crystal & symmetry & case & theory & N2 adsorption energy ΔE_ads in the molecular state from r2SCAN [eV] \\
\hline
Ce2Mg2Zn15 & R-3m & (0001) face & r²SCAN & -0.59 \\
BaAu5 & P6/mmm & (11-21) surface & r²SCAN & -0.17 \\